Relaxed structures from a DFT study of S on O's site in GeO2 (P3121)

They can include metastable forms and reference structures, such as a clean host or a free molecule. Learned potentials proposed many of the starting structures, and made any amorphous part.

A periodic cell (Ge42O83S), relaxed in HSE06:
126
Lattice="-2.4936 4.3191 -11.3491 12.4682 -4.3191 0 -9.9746 -8.6383 0" pbc="T T T"
Ge 3.894 -1.942 -11.32
Ge -3.621 2.371 -11.339
O -1.743 -0.419 -10.859
O 0.731 -4.766 -10.814
O -9.18 -4.744 -10.828
O -4.244 -4.726 -10.827
O -6.727 -0.409 -10.829
O 3.265 -0.413 -10.8
O 8.207 -0.422 -10.81
O -3.907 -7.394 -10.089
O 1.267 -7.383 -10.01
O -6.246 -3.001 -9.987
O -1.241 -2.993 -9.965
O 3.722 -3.031 -9.973
O -3.746 1.296 -9.976
O 1.231 1.283 -9.983
Ge -5.239 -4.311 -9.457
Ge -0.262 -4.329 -9.454
Ge 4.749 -4.33 -9.454
Ge -2.725 -0.016 -9.479
Ge 7.097 -0.03 -9.525
Ge -10.152 -4.328 -9.446
Ge 2.254 -0.01 -9.442
O -1.35 -5.592 -8.964
O 6.128 -1.372 -9.002
O -6.279 -5.601 -8.94
O 3.727 -5.629 -8.925
O -3.751 -1.314 -8.95
O 1.238 -1.325 -8.938
O -1.204 3.003 -8.926
O -2.041 -8.17 -8.092
O -9.104 -3.916 -8.107
O -4.243 -3.905 -8.087
O 0.734 -3.933 -8.078
O 5.73 -3.929 -8.071
O -1.718 0.383 -8.116
O 3.22 0.432 -8.062
Ge -6.157 -6.656 -7.56
Ge -1.29 -6.678 -7.603
Ge 3.926 -6.684 -7.552
Ge -3.611 -2.372 -7.572
Ge 1.359 -2.393 -7.567
Ge 6.323 -2.371 -7.584
Ge -1.116 1.913 -7.568
S 0.637 -7.473 -7.075
O -6.893 -2.59 -7.061
O -1.971 -2.614 -7.058
O 7.975 -2.565 -7.089
O -4.519 -6.876 -7.038
O 2.999 -2.619 -7.045
O 0.519 1.695 -7.03
O -6.999 -6.003 -6.182
O -2.044 -5.949 -6.217
O 10.482 -1.829 -6.176
O -4.432 -1.711 -6.184
O 0.512 -1.732 -6.196
O 5.482 -1.707 -6.212
O 3.158 -6.006 -6.13
Ge -8.631 -6.266 -5.656
Ge 6.392 -6.251 -5.669
Ge -3.667 -6.227 -5.668
Ge -1.127 -1.969 -5.678
Ge 3.849 -1.958 -5.675
Ge 8.824 -1.973 -5.689
Ge 1.528 -6.242 -5.54
O -1.741 -9.068 -5.153
O 5.786 -4.708 -5.157
O -1.741 -0.434 -5.151
O 3.227 -0.424 -5.151
O 3.187 -9.057 -5.143
O -4.27 -4.694 -5.135
O 0.822 -4.709 -5.138
O -8.748 -7.327 -4.281
O -3.758 -7.313 -4.312
O 8.669 -3.053 -4.332
O -6.256 -2.979 -4.286
O -1.254 -3.043 -4.313
O 3.731 -3.033 -4.31
O 1.437 -7.181 -4.069
Ge -2.745 -8.626 -3.801
Ge -5.249 -4.289 -3.755
Ge -0.209 -4.32 -3.779
Ge 4.774 -4.322 -3.793
Ge 9.721 -4.326 -3.796
Ge 2.248 0 -3.775
Ge 2.316 -8.629 -3.693
O -6.262 -5.607 -3.259
O -1.212 -5.645 -3.285
O 3.771 -5.631 -3.255
O 8.712 -5.632 -3.259
O 1.227 -1.302 -3.251
O 6.175 -1.269 -3.289
O 1.227 -9.888 -3.206
O 3.382 -8.277 -2.363
O -6.73 -8.217 -2.411
O -1.76 -8.218 -2.422
O -4.249 -3.896 -2.384
O 0.751 -3.898 -2.39
O 5.751 -3.892 -2.419
O 10.707 -3.889 -2.429
Ge 1.352 -11.006 -1.875
Ge -6.116 -6.678 -1.893
Ge -1.116 -6.695 -1.897
Ge 3.914 -6.692 -1.881
Ge -3.612 -2.362 -1.877
Ge 1.368 -2.36 -1.874
Ge 6.349 -2.342 -1.928
O 8.01 -2.523 -1.466
O 2.995 -11.251 -1.371
O -4.475 -6.911 -1.38
O 5.555 -6.89 -1.361
O -1.969 -2.597 -1.371
O 3.012 -2.597 -1.371
O 0.506 -6.969 -1.343
O -4.454 -10.372 -0.523
O 0.502 -10.389 -0.486
O -6.97 -6.026 -0.523
O -1.981 -6.017 -0.544
O 3.02 -6.046 -0.532
O 8.026 -6.016 -0.496
O 0.513 -1.703 -0.505
Ge -1.164 -10.579 -0.037
Ge 3.863 -10.607 -0.005
Ge -3.615 -6.26 -0.012
Ge 1.381 -6.277 -0.008
Ge 3.882 -1.967 0

A periodic cell (Ge42O83S, charge +1, net moment 1 μB), relaxed in HSE06:
126
Lattice="-2.4936 4.3191 -11.3491 12.4682 -4.3191 0 -9.9746 -8.6383 0" pbc="T T T"
Ge -3.675 -6.348 -11.346
O 0.807 -4.705 -10.892
O 8.204 -0.434 -10.851
O -1.769 -0.294 -10.901
O -4.279 -4.801 -10.839
O -9.246 -4.726 -10.832
O -6.717 -0.411 -10.829
O 3.277 -0.401 -10.824
O 1.222 -7.303 -9.962
O -6.261 -3.018 -9.986
O 3.713 -3.029 -9.992
O -1.108 -2.798 -10.019
O -3.765 1.335 -9.966
O 1.228 1.307 -9.978
O -3.753 -7.387 -9.936
Ge -0.067 -4.088 -9.551
Ge -10.227 -4.31 -9.454
Ge -5.253 -4.325 -9.471
Ge 4.739 -4.329 -9.469
Ge 7.205 -0.109 -9.473
Ge -2.725 0.036 -9.475
Ge 2.273 0.021 -9.466
O 3.712 -5.636 -8.965
S -1.783 -5.433 -8.957
O -3.719 -1.296 -8.975
O -6.264 -5.615 -8.914
O 6.18 -1.387 -8.936
O 1.27 -1.301 -8.946
O -1.283 3.034 -8.933
O -1.736 -8.39 -8.088
O 5.705 -3.952 -8.066
O -9.237 -3.904 -8.082
O -4.203 -3.893 -8.138
O 0.828 -3.868 -8.097
O -1.722 0.42 -8.105
O 3.243 0.423 -8.076
Ge 3.861 -6.686 -7.583
Ge -3.611 -2.346 -7.592
Ge -1.128 1.961 -7.567
Ge -6.128 -6.68 -7.544
Ge 6.345 -2.429 -7.542
Ge 1.419 -2.312 -7.539
Ge -1.163 -6.939 -7.361
O -6.971 -2.606 -7.057
O -1.974 -2.624 -7.064
O 0.513 -6.995 -7.009
O -4.478 -6.907 -7.03
O 7.988 -2.662 -7.035
O 3.046 -2.571 -7.029
O 0.512 1.737 -7.044
O 0.495 -10.358 -6.198
O -6.973 -6.032 -6.169
O 2.994 -6.02 -6.223
O -4.47 -1.722 -6.219
O 0.514 -1.701 -6.192
O 5.531 -1.718 -6.175
O -2.002 -6.201 -6.044
Ge -8.619 -6.264 -5.66
Ge 6.357 -6.264 -5.694
Ge -1.13 -1.953 -5.686
Ge 8.837 -1.983 -5.673
Ge -3.69 -6.329 -5.59
Ge 1.386 -6.284 -5.648
Ge 3.892 -1.927 -5.648
O -1.765 -9.072 -5.171
O 0.706 -4.759 -5.184
O 5.767 -4.714 -5.181
O -1.762 -0.422 -5.172
O 3.221 -9.054 -5.13
O -4.231 -4.756 -5.122
O 3.262 -0.392 -5.147
O -8.757 -7.337 -4.295
O 1.234 -7.332 -4.273
O -6.247 -3.005 -4.318
O -1.266 -3.019 -4.318
O 3.735 -3.01 -4.296
O 8.721 -3.016 -4.279
O -3.834 -7.418 -4.25
Ge -2.736 -8.681 -3.769
Ge -5.243 -4.306 -3.771
Ge -0.252 -4.324 -3.79
Ge 4.757 -4.326 -3.816
Ge 9.739 -4.331 -3.78
Ge 2.252 0.006 -3.782
Ge 2.25 -8.642 -3.745
O 3.753 -5.665 -3.357
O -6.26 -5.62 -3.267
O -1.286 -5.611 -3.256
O 8.715 -5.632 -3.263
O 6.239 -1.362 -3.259
O 1.236 -1.309 -3.286
O 1.206 -9.919 -3.201
O -6.737 -8.225 -2.405
O -1.722 -8.239 -2.424
O 3.247 -8.211 -2.384
O -4.26 -3.904 -2.394
O 0.765 -3.911 -2.436
O 5.703 -3.948 -2.403
O 10.736 -3.917 -2.41
Ge 1.359 -11.022 -1.865
Ge -6.094 -6.694 -1.907
Ge -1.131 -6.691 -1.9
Ge 3.891 -6.662 -1.938
Ge -3.621 -2.373 -1.888
Ge 1.366 -2.366 -1.909
Ge 6.326 -2.418 -1.881
O 3.004 -11.236 -1.356
O -4.455 -6.92 -1.387
O 0.518 -6.893 -1.383
O 5.514 -6.908 -1.379
O 7.966 -2.691 -1.362
O -1.979 -2.631 -1.385
O 2.999 -2.598 -1.375
O 3.034 -5.91 -0.617
O -4.484 -10.369 -0.517
O 0.489 -10.432 -0.457
O -1.969 -6.066 -0.509
O -6.935 -6.05 -0.52
O 8.01 -6.035 -0.508
O 0.505 -1.699 -0.548
Ge 1.393 -6.111 -0.103
Ge 3.9 -10.601 -0.012
Ge -3.618 -6.268 -0.007
Ge 6.365 -6.266 -0.001
Ge -1.125 -1.966 -0.024
Ge 3.843 -1.945 -0.001

A periodic cell (Ge42O83S, charge +2), relaxed in HSE06:
126
Lattice="-2.4936 4.3191 -11.3491 12.4682 -4.3191 0 -9.9746 -8.6383 0" pbc="T T T"
Ge -6.082 -1.978 -11.346
Ge 3.991 -1.948 -11.347
O -9.361 -4.839 -10.887
O -6.707 -0.433 -10.864
O -1.733 -0.448 -10.862
O -4.251 -4.706 -10.821
O 0.723 -4.744 -10.843
O 3.366 -0.411 -10.826
O 8.396 -0.291 -10.28
Ge -2.948 2.744 -10.227
O 1.126 -7.411 -10.088
O -3.845 -7.309 -9.981
O -1.237 -2.999 -9.982
O 3.796 -3.024 -9.992
O 1.269 1.243 -9.984
O -6.24 -3.002 -9.943
O -3.618 1.245 -9.745
Ge 4.782 -4.358 -9.484
Ge -10.215 -4.253 -9.516
Ge -0.246 -4.324 -9.453
Ge 2.34 -0.038 -9.465
Ge -5.24 -4.327 -9.439
Ge -2.656 -0.188 -9.419
Ge 7.076 0.132 -9.19
O -1.451 2.987 -9.108
O 3.773 -5.685 -8.973
O -6.287 -5.625 -8.955
O 1.316 -1.346 -8.973
O -1.271 -5.622 -8.912
O -3.729 -1.419 -8.909
O 6.088 -1.248 -8.859
O -9.309 -3.92 -8.102
O 0.782 -3.93 -8.108
O 5.78 -3.949 -8.114
O -1.589 0.293 -8.109
O 3.265 0.421 -8.066
O -4.259 -3.979 -8.039
O -2.006 -8.08 -7.772
Ge -6.116 -6.664 -7.564
Ge 3.88 -6.708 -7.573
Ge 1.406 -2.395 -7.587
Ge 6.304 -2.397 -7.557
Ge -1.175 -6.585 -7.464
Ge -3.63 -2.46 -7.503
Ge -1.167 1.857 -7.547
O 0.502 1.91 -7.171
O 0.467 -6.993 -7.058
O 7.989 -2.491 -7.129
O -4.475 -6.854 -7.029
O -6.99 -2.707 -6.986
O -1.983 -2.657 -7.002
O 3.031 -2.634 -7.023
O 0.46 -10.336 -6.281
O -6.979 -6.004 -6.202
O 2.995 -6.029 -6.248
O -4.495 -1.723 -6.189
O 0.525 -1.702 -6.25
O -1.989 -5.856 -6.111
O 5.528 -1.821 -6.119
Ge 1.364 -6.294 -5.735
Ge -8.625 -6.197 -5.717
Ge -1.093 -1.951 -5.683
Ge 8.784 -1.894 -5.706
Ge 6.341 -6.294 -5.648
Ge -3.633 -6.205 -5.645
Ge 3.867 -1.971 -5.648
O 0.648 -4.766 -5.328
O 3.226 -8.997 -5.168
O 5.696 -4.743 -5.206
O -1.702 -0.39 -5.198
O 3.334 -0.377 -5.204
O -1.7 -9 -5.106
O -4.254 -4.672 -5.123
O -8.779 -7.35 -4.418
O 8.647 -3.039 -4.405
O -3.762 -7.297 -4.294
O 1.271 -7.25 -4.287
O -1.18 -2.968 -4.259
O 3.7 -3.014 -4.253
O 6.286 -7.259 -4.198
Ge -0.28 -4.417 -3.909
Ge 9.735 -4.267 -3.866
Ge 2.306 0.063 -3.881
Ge -2.742 -8.597 -3.766
Ge 2.284 -8.558 -3.765
Ge 4.76 -4.325 -3.799
Ge -5.15 -4.245 -3.698
O 1.35 -1.328 -3.424
O 1.213 -9.836 -3.277
O -1.301 -5.649 -3.266
O 3.773 -5.642 -3.259
O -3.628 -1.312 -3.268
O 6.211 -1.278 -3.287
O -6.196 -5.523 -3.168
O 0.876 -4.079 -2.626
O -6.768 -8.167 -2.454
O 10.641 -3.782 -2.469
O -1.758 -8.228 -2.379
O 3.315 -8.221 -2.402
O -4.038 -3.874 -2.384
O 5.759 -3.897 -2.438
Ge 1.422 -2.522 -2.181
Ge 1.319 -10.912 -1.922
Ge -6.091 -6.674 -1.874
Ge -1.106 -6.701 -1.881
Ge 3.961 -6.688 -1.882
Ge 6.356 -2.351 -1.929
Ge -3.464 -2.323 -1.878
O 2.96 -11.234 -1.425
O 0.547 -6.939 -1.401
O 5.612 -6.898 -1.371
O 7.983 -2.573 -1.375
O -4.467 -6.971 -1.344
O 2.853 -2.701 -1.266
O -1.703 -2.598 -1.349
S -0.487 -1.573 -1.166
O 5.437 -1.704 -0.588
O 0.501 -10.35 -0.494
O -6.979 -6.1 -0.483
O -1.948 -6.041 -0.507
O 3.071 -6.049 -0.523
O 8.162 -6.046 -0.486
Ge 3.819 -10.574 -0.063
Ge -1.151 -10.56 0.001
Ge 1.426 -6.302 -0.041
Ge 3.855 -2.027 -0.003

A periodic cell (Ge42O83S, charge +1, net moment 1 μB), relaxed in HSE06:
126
Lattice="-2.4936 4.3191 -11.3491 12.4682 -4.3191 0 -9.9746 -8.6383 0" pbc="T T T"
Ge -3.695 -6.202 -11.325
Ge 1.256 2.338 -11.337
O 0.708 -4.737 -10.851
O -6.722 -0.383 -10.883
O -1.758 -0.4 -10.855
O -9.352 -4.767 -10.828
O -4.317 -4.663 -10.827
O 3.338 -0.373 -10.83
O 8.297 -0.245 -10.537
Ge -2.857 2.912 -10.539
O -1.254 -2.983 -9.965
O 3.775 -2.98 -9.982
O 1.246 1.288 -9.959
O -3.855 -7.253 -9.942
O 1.212 -7.326 -9.947
O -6.269 -2.939 -9.94
O -3.556 1.448 -9.848
Ge -0.24 -4.299 -9.454
Ge 4.792 -4.294 -9.486
Ge 2.323 0.013 -9.462
Ge -10.188 -4.256 -9.398
Ge -5.254 -4.25 -9.42
Ge -2.662 0.015 -9.422
Ge 7.127 0.131 -9.306
O 3.779 -5.607 -8.961
O 1.316 -1.305 -8.96
O -6.277 -5.552 -8.9
O -1.243 -5.605 -8.897
O -3.733 -1.238 -8.898
O 6.128 -1.225 -8.891
O -1.293 3.088 -8.829
O -9.148 -3.884 -8.077
O -4.219 -3.855 -8.078
O 0.805 -3.897 -8.124
O 5.807 -3.899 -8.129
O -1.594 0.384 -8.084
O 3.282 0.458 -8.081
O -1.907 -8.131 -7.894
Ge 3.953 -6.653 -7.585
Ge -6.085 -6.643 -7.555
Ge 1.422 -2.367 -7.586
Ge 6.367 -2.352 -7.583
Ge -1.116 -6.639 -7.502
Ge -3.591 -2.331 -7.544
Ge -1.087 1.923 -7.482
O 0.526 -7.046 -7.081
O -4.434 -6.867 -7.063
O 8.036 -2.511 -7.126
O -6.893 -2.6 -7.047
O -1.95 -2.574 -7.032
O 3.055 -2.609 -7.042
O 0.575 1.796 -7.041
O -6.911 -6.02 -6.151
O 3.053 -6.033 -6.233
O -4.427 -1.692 -6.155
O 0.557 -1.707 -6.224
O -1.942 -5.948 -6.13
O 5.562 -1.791 -6.148
O 10.504 -1.788 -6.119
Ge 1.418 -6.342 -5.76
Ge -3.591 -6.257 -5.665
Ge 6.4 -6.272 -5.654
Ge 3.907 -1.968 -5.666
Ge 8.826 -1.959 -5.68
Ge -1.068 -1.949 -5.668
Ge -8.55 -6.244 -5.638
O 0.653 -4.83 -5.388
O 5.747 -4.742 -5.164
O 3.359 -0.391 -5.18
O -1.692 -9.061 -5.101
O 3.287 -9.035 -5.119
O -4.237 -4.732 -5.142
O -1.646 -0.415 -5.082
O 8.601 -3.125 -4.404
O -8.7 -7.357 -4.306
O -3.747 -7.345 -4.316
O 1.298 -7.293 -4.309
O -6.228 -3.014 -4.28
O -1.17 -3.049 -4.31
O 3.729 -3.023 -4.283
Ge -0.261 -4.492 -3.961
Ge -2.736 -8.646 -3.771
Ge 2.302 -8.596 -3.752
Ge -5.249 -4.358 -3.784
Ge 4.757 -4.34 -3.794
Ge 9.711 -4.31 -3.808
Ge 2.34 -0.004 -3.831
O 1.363 -1.381 -3.417
O -6.276 -5.654 -3.259
O -1.301 -5.705 -3.303
O 3.752 -5.65 -3.27
O -3.641 -1.394 -3.277
O 6.194 -1.305 -3.285
O 1.241 -9.867 -3.24
O 0.936 -4.174 -2.713
O -6.74 -8.256 -2.391
O -1.767 -8.256 -2.375
O 3.292 -8.219 -2.372
O -4.256 -3.981 -2.394
O 5.716 -3.91 -2.405
O 10.504 -3.734 -2.381
Ge 1.297 -2.585 -2.174
Ge 1.281 -10.909 -1.854
Ge -6.129 -6.711 -1.878
Ge -1.129 -6.719 -1.886
Ge 3.903 -6.672 -1.867
Ge -3.599 -2.462 -1.917
Ge 6.294 -2.354 -1.902
O -1.891 -2.925 -1.478
S -0.757 -1.786 -1.48
O -4.494 -6.941 -1.353
O 0.516 -6.927 -1.371
O 5.554 -6.874 -1.363
O 2.889 -11.308 -1.301
O 7.911 -2.562 -1.325
O 2.689 -2.69 -1.179
O 5.329 -1.692 -0.613
O 0.437 -10.252 -0.484
O -7.019 -6.069 -0.527
O 8.099 -6.076 -0.534
O -1.983 -6.033 -0.534
O 3.02 -6.019 -0.515
Ge 3.812 -10.596 0
Ge -3.621 -6.257 -0.01
Ge 1.376 -6.261 -0.009
Ge 6.435 -6.238 -0.002

A periodic cell (Ge42O83S, charge +2), relaxed in HSE06:
126
Lattice="-2.4936 4.3191 -11.3491 12.4682 -4.3191 0 -9.9746 -8.6383 0" pbc="T T T"
Ge 1.334 2.346 -11.315
O 0.71 -4.809 -10.94
O -6.759 -0.422 -10.853
O 8.259 -0.403 -10.889
O -9.244 -4.746 -10.81
O 3.243 -0.391 -10.84
O -1.777 -0.345 -10.847
O -4.134 -4.643 -10.73
O -1.284 -2.968 -10.072
O 1.196 -7.346 -9.981
O -6.358 -3.08 -10.042
O 3.689 -2.988 -10.007
O -3.762 1.377 -9.974
O 1.208 1.272 -9.946
O -2.738 -6.857 -9.792
Ge -0.242 -4.259 -9.634
Ge 4.717 -4.287 -9.499
Ge -2.759 0.044 -9.457
Ge 2.239 -0.038 -9.458
Ge -10.218 -4.312 -9.435
Ge -5.298 -4.29 -9.43
Ge 7.576 -0.095 -9.357
O -6.109 -5.758 -9.004
O 1.241 -1.381 -8.971
O -3.787 -1.264 -8.958
O 3.696 -5.574 -8.944
O 6.247 -1.068 -8.883
O -1.27 3.031 -8.917
S -2.074 -5.65 -8.828
O 5.743 -3.801 -8.18
O 0.6 -3.97 -8.15
O -9.229 -3.855 -8.078
O -1.765 0.424 -8.082
O 3.262 0.351 -8.096
O -1.414 -8.486 -7.96
O -4.389 -3.814 -8.038
Ge -6.078 -6.762 -7.57
Ge 3.872 -6.637 -7.577
Ge 1.31 -2.44 -7.592
Ge -3.681 -2.298 -7.562
Ge 6.309 -2.29 -7.577
Ge -1.128 1.952 -7.555
Ge -1.095 -6.967 -7.191
O -2.049 -2.646 -7.069
O 7.941 -2.56 -7.054
O -6.947 -2.52 -7.081
O -4.418 -6.962 -7.035
O 0.589 -6.834 -7.001
O 2.925 -2.738 -7.026
O 0.516 1.726 -7.049
O 0.486 -10.349 -6.202
O -6.93 -6.063 -6.232
O 3.064 -5.956 -6.185
O 0.453 -1.775 -6.241
O 5.407 -1.676 -6.235
O -4.478 -1.64 -6.168
O -1.978 -6.298 -5.885
Ge -8.576 -6.263 -5.696
Ge 6.346 -6.227 -5.67
Ge -1.181 -1.986 -5.701
Ge 3.784 -1.993 -5.695
Ge 8.83 -1.968 -5.674
Ge 1.459 -6.19 -5.604
Ge -3.703 -6.395 -5.54
O 3.341 -9.007 -5.205
O -1.765 -0.435 -5.182
O 3.151 -0.446 -5.232
O -1.759 -9.065 -5.128
O -4.238 -4.814 -5.111
O 0.729 -4.699 -5.126
O 5.745 -4.691 -5.134
O -8.733 -7.307 -4.31
O 1.281 -7.321 -4.304
O -6.262 -3.018 -4.338
O -1.32 -3.031 -4.317
O 3.745 -2.98 -4.26
O 8.703 -3.022 -4.298
O -3.888 -7.504 -4.217
Ge 2.334 -8.623 -3.841
Ge -5.26 -4.316 -3.781
Ge -0.285 -4.304 -3.758
Ge 4.755 -4.301 -3.758
Ge 9.713 -4.348 -3.812
Ge 2.233 -0.009 -3.819
Ge -2.733 -8.711 -3.719
O 1.337 -9.983 -3.426
O -6.29 -5.622 -3.282
O 3.711 -5.61 -3.289
O 8.681 -5.626 -3.265
O 1.216 -1.312 -3.288
O -1.322 -5.601 -3.241
O 6.356 -1.455 -3.178
O -6.716 -8.259 -2.463
O -1.731 -8.25 -2.362
O 3.252 -8.223 -2.419
O -4.274 -3.908 -2.407
O 0.719 -3.898 -2.395
O 10.678 -3.888 -2.425
O 5.738 -3.975 -2.342
Ge 1.438 -11.01 -2.042
Ge -6.11 -6.719 -1.944
Ge -1.161 -6.668 -1.883
Ge 3.858 -6.673 -1.918
Ge -3.647 -2.375 -1.899
Ge 1.385 -2.367 -1.915
Ge 6.345 -2.462 -1.768
O 3.011 -11.331 -1.404
O -4.465 -6.919 -1.428
O 0.498 -6.861 -1.417
O 5.496 -6.908 -1.4
O -1.992 -2.612 -1.409
O 3.009 -2.62 -1.362
O 7.956 -2.75 -1.055
O 0.563 -10.139 -0.767
O -4.498 -10.355 -0.47
O -6.953 -6.101 -0.54
O -2.003 -6.072 -0.483
O 3.006 -6.012 -0.543
O 7.999 -6.041 -0.509
O 0.527 -1.7 -0.548
Ge -1.013 -10.34 -0.158
Ge 1.347 -6.168 -0.074
Ge -1.105 -1.978 -0.068
Ge 3.883 -10.677 -0.05
Ge -3.666 -6.279 -0.025
Ge 6.341 -6.247 -0.032

A periodic cell (Ge42O83S), relaxed in HSE06:
126
Lattice="-2.4936 4.3191 -11.3491 12.4682 -4.3191 0 -9.9746 -8.6383 0" pbc="T T T"
Ge -3.654 -6.342 -11.333
Ge 1.348 2.376 -11.341
O 0.814 -4.669 -10.866
O -1.763 -0.31 -10.907
O -4.278 -4.797 -10.825
O -9.244 -4.723 -10.83
O -6.717 -0.407 -10.823
O 3.263 -0.398 -10.829
O 8.233 -0.414 -10.819
O -3.816 -7.444 -9.985
O 1.229 -7.293 -9.976
O -6.294 -3.036 -10.007
O 3.726 -3.012 -9.985
O -1.078 -2.793 -9.989
O -3.75 1.331 -9.961
O 1.231 1.31 -9.968
Ge -10.228 -4.291 -9.459
Ge -5.264 -4.321 -9.467
Ge 4.743 -4.317 -9.461
Ge -0.152 -4.184 -9.499
Ge -2.711 0.026 -9.481
Ge 2.282 0.026 -9.455
Ge 7.224 -0.07 -9.44
O 3.717 -5.625 -8.96
S -1.796 -5.466 -8.975
O 6.211 -1.391 -8.951
O -3.712 -1.299 -8.976
O -6.269 -5.625 -8.921
O 1.27 -1.281 -8.933
O -1.276 3.045 -8.936
O -9.231 -3.892 -8.088
O -4.322 -3.852 -8.081
O 0.856 -3.891 -8.113
O 5.712 -3.941 -8.062
O -1.708 0.424 -8.114
O 3.268 0.425 -8.075
O -1.78 -8.381 -8.018
Ge 3.852 -6.671 -7.575
Ge -3.617 -2.347 -7.589
Ge 1.416 -2.342 -7.562
Ge -1.124 1.969 -7.573
Ge -6.1 -6.676 -7.546
Ge 6.359 -2.414 -7.548
Ge -1.175 -6.847 -7.434
O -1.984 -2.612 -7.058
O 0.517 1.749 -7.051
O 0.506 -6.992 -7.034
O -4.453 -6.893 -7.032
O 7.992 -2.673 -7.023
O -6.981 -2.586 -7.046
O 3.051 -2.571 -7.041
O 0.5 -10.365 -6.199
O -6.956 -6.036 -6.172
O 2.98 -6.015 -6.219
O -4.464 -1.686 -6.219
O 0.525 -1.728 -6.199
O 5.532 -1.714 -6.181
O -1.948 -6.3 -5.965
Ge -8.604 -6.257 -5.672
Ge 1.356 -6.291 -5.676
Ge 6.369 -6.253 -5.694
Ge -1.119 -1.964 -5.692
Ge 8.842 -1.987 -5.664
Ge 3.892 -1.931 -5.66
Ge -3.64 -6.345 -5.588
O 0.703 -4.763 -5.177
O 5.776 -4.707 -5.168
O -1.736 -0.426 -5.175
O -1.763 -9.1 -5.131
O 3.254 -9.039 -5.145
O -4.193 -4.771 -5.112
O 3.263 -0.398 -5.15
O -3.858 -7.436 -4.25
O -8.748 -7.334 -4.31
O 1.237 -7.333 -4.288
O -6.218 -3.006 -4.326
O -1.262 -3.019 -4.313
O 3.734 -3.011 -4.303
O 8.733 -3.038 -4.281
Ge -2.75 -8.684 -3.756
Ge 2.259 -8.638 -3.771
Ge -5.219 -4.313 -3.78
Ge -0.253 -4.329 -3.786
Ge 4.758 -4.323 -3.81
Ge 9.758 -4.346 -3.788
Ge 2.255 0.008 -3.787
O 3.766 -5.674 -3.362
O 1.24 -9.949 -3.271
O -6.263 -5.605 -3.271
O 8.732 -5.646 -3.27
O 1.237 -1.301 -3.28
O -1.288 -5.6 -3.221
O 6.222 -1.363 -3.243
O -6.739 -8.214 -2.41
O -1.74 -8.231 -2.41
O 3.24 -8.212 -2.396
O -4.25 -3.908 -2.391
O 0.771 -3.904 -2.44
O 5.693 -3.944 -2.391
O 10.764 -3.935 -2.427
Ge 1.359 -11.019 -1.902
Ge -6.112 -6.677 -1.906
Ge -1.128 -6.695 -1.879
Ge 3.886 -6.667 -1.938
Ge -3.615 -2.375 -1.884
Ge 1.364 -2.362 -1.905
Ge 6.328 -2.417 -1.865
O 2.998 -11.213 -1.362
O -4.469 -6.898 -1.396
O 0.519 -6.905 -1.364
O 5.509 -6.914 -1.376
O 7.962 -2.676 -1.352
O -1.978 -2.616 -1.362
O 2.998 -2.592 -1.369
O 0.454 -10.383 -0.563
O 3.028 -5.892 -0.637
O -4.49 -10.365 -0.507
O -1.978 -6.069 -0.494
O -6.954 -6.034 -0.526
O 8 -6.028 -0.521
O 0.507 -1.697 -0.543
Ge 1.409 -6.142 -0.074
Ge 3.872 -10.557 -0.007
Ge -3.631 -6.268 -0.007
Ge 6.36 -6.259 -0.003
Ge -1.122 -1.946 -0.001
